Simulation summary

Task: estimate the PBEsol result for tetragonal La2TiNbGe2 [P-4m2, No. 115] (-1% biaxial strain in the (001) plane) (remark: without LO-TO splitting).
Answer: maximum zone-center phonon frequency (no LO-TO splitting) 274 cm⁻¹